Task: estimate the r2SCAN result for Ge on Si's site next to P on Si's site in beta-Si3N4 (space group P63/m) (net spin 1 μB at charge -2 and 0 μB at charge -3) (remark: it has rearranged away from the named sites; one charge is never the lowest (negative U); the pair isn't bound at some charges).
Answer: ΔQ (-2/-3) 2.19 amu^½ Å and largest atom displacement on changing charge state, -2/-3 0.27 Å